Simulation summary

Sr3Nb2O7 in I4/mmm, neutral O vacancy (site 1 of 3), 24-atom cell by DFT-HSE06 -> near-Fermi-level density of states (DOS, window half-width ≈ 0.4 eV) 0.376 states/eV per atom
Yb3Co in Pnma, no. 62 by r2SCAN+rVV10 -> near-Fermi-level density of states (DOS, window half-width ≈ 0.4 eV) 8.879 states/eV per atom